Calculated properties

DFT (PBEsol) predicts that CaCd3 (Pm-3m) has a volume of 23.6 Å³/atom.

hybrid DFT (HSE06) gives SnSiO3 (R-3) (on the lattice of ZnSiO3) (remark: doubtful: a control may not isolate what it is meant to, or may not be quite as described) a calculated smallest direct gap of 1.637 eV.

PET-OMat-S (machine-learned potential) predicts that HfVGe2 (Imm2) has a formation energy of -0.14 eV/atom.

AM05 predicts that Hf2Zr4TiVN4 (Imm2) (remark: doubtful: it includes the strain energy of another functional's geometry) has an energy of mixing from HfZr2TiN2 and HfZr2VN2 in the Amm2 structure of 0.490 meV/atom.

SOGGA11 gives LiCu2SbS4 (I-4) a formation energy of -0.25 eV/atom.

vdW-DF predicts that MgAgInTe3 (Cm) has a formation energy of -0.48 eV/atom.

rMS-RPBEl predicts that Mg2Zr2Zn (I4/mmm) has a density of states within about 0.2 eV of the Fermi level of 0.709 states/eV per atom.

SevenNet-l3i5+D3(BJ) (machine-learned potential) gives Mg2Hg2Se3Te (P3m1) ((0001)-plane biaxial strain: -1%) a volume of 29.1 Å³/atom.

DFT (PBEsol) gives Rb2YScS4 (P-3m1) (remark: without LO-TO splitting) a highest zone-center phonon of 334 cm-1.

bond-order (force field) predicts that zinc-blende CdSe (F-43m) (+3% biaxial strain in the (111) plane, other dimensions held) has an energy relative to the unstrained cell of 17.88 meV/atom and a mean in-plane stress, positive in tension of 3.243 GPa.

HSEsol predicts that Au2Sn (I4/mcm) (remark: doubtful) has a density of states within about 0.2 eV of the Fermi level of 0.267 states/eV per atom.

DFT (PBEsol) gives Al2TaC3 (P-3m1) ((10-10)-plane biaxial strain: +1%) (remark: without LO-TO splitting) a highest zone-center phonon of 663 cm-1.